DFT results

| Compound | Space group | System | Theory | Remark | Result |
|---|---|---|---|---|---|
| ordered Sn₀.₅Si₀.₅SSe | - | two-dimensional crystal | LDA | doubtful: it includes the strain energy of another functional's geometry | energy of formation -0.38 eV/atom |
| TiSiO₄ | No. 65 | [100] axis strained uniaxially by -2.25% | RPBE | - | energy relative to the unstrained cell 6.082 meV/atom; uniaxial stress, positive in tension -8.984 GPa |
| CaMgAsI | Pmm2 | - | HSE06@PBE | - | calculated band gap 1.79 eV |
| ordered In₀.₅Al₀.₅N | No. 156 | [0001] axis strained uniaxially by -1.5% | PBEsol | - | mean transverse strain 0.429 % |